Computed values

dilithium sulfide (Li₂S) [P6₃/mmc, hexagonal], (112̄0)-oriented surface, 3.9 Å slab
functional: DFT (r2SCAN)
distance between the film's outermost nuclei: 1.769 Å

K₂HOCl (010) [P2₁/m, monoclinic], 8.3 Å slab
functional: hybrid DFT (HSE06)
distance between the film's outermost nuclei: 7.785 Å
shortest distance between two atoms: 0.958 Å

Pt₃Yb (111) [Pm3̄m, cubic], 4.7 Å slab
functional: DFT (r2SCAN)
distance between the film's outermost nuclei: 3.047 Å

BaHOBr [Pnma], (010) surface, 6.5 Å film
functional: DFT (r2SCAN)
distance between the film's outermost nuclei: 7.388 Å
shortest distance between two atoms: 0.962 Å

YHOS (010) [P2₁/m, monoclinic], 3.9 Å slab
functional: hybrid DFT (HSE06)
distance between the film's outermost nuclei: 4.104 Å
shortest distance between two atoms: 0.957 Å

La3Mn2N5 [Immm], (100) surface, 5.4 Å film
functional: DFT-PBEsol
remark: not the ground state; doubtful: the cell's symmetry or starting geometry may have kept it from a lower structure
distance between the film's outermost nuclei: 3.665 Å

HgAg₂GeSe₂Te₂ (110) [Fmm2, orthorhombic], 12.3 Å slab
functional: DFT (r2SCAN)
remark: doubtful: the cells may differ in a second way, such as a distortion that only some of them made, so their differences needn't come from the stated change
distance between the film's outermost nuclei: 13.04 Å

Al₃CoTi₄ (010) [Cm, monoclinic], 6.0 Å slab
functional: DFT (r2SCAN)
remark: doubtful: the cells may differ in a second way, such as a distortion that only some of them made, so their differences needn't come from the stated change
distance between the film's outermost nuclei: 5.292 Å

Ge₂Si₂C (100) [Imm2, orthorhombic], 5.4 Å slab
functional: DFT (r2SCAN)
remark: doubtful: the cells may differ in a second way, such as a distortion that only some of them made, so their differences needn't come from the stated change
distance between the film's outermost nuclei: 4.865 Å

CsRbHOCl [Cm], (010) surface, 8.6 Å film
functional: DFT (r2SCAN)
distance between the film's outermost nuclei: 11.27 Å
shortest distance between two atoms: 0.961 Å

NH₄At (110) [P4̄3m, cubic], 12.3 Å slab
functional: hybrid DFT (HSE06)
distance between the film's outermost nuclei: 10.77 Å
shortest distance between two atoms: 1.017 Å

Ca₂AsH (001) [P4/nmm, tetragonal], 8.1 Å slab
functional: hybrid DFT (HSE06)
distance between the film's outermost nuclei: 5.766 Å
shortest distance between two atoms: 2.161 Å